Calculated properties

gaseous NbFCl4⁺, doublet, cation of: tetrachlorofluoroniobium; ωB97X-D3(BJ); θ_max(Cl–Nb–F): 149 degrees